Simulation summary

Calculations on Ta3Mo3C4 (P3m1) (+0.8% biaxial strain in the (0001) plane) with PET-OMat-S (machine-learned potential) yield a strain energy per atom of 2.270 meV/atom and a ⟨σ_∥⟩ (tension positive) of 3.648 GPa.
Calculations on Sn3SSe5 (P3m1) with DFT-LDA yield an average electron effective mass of 0.26 m_0.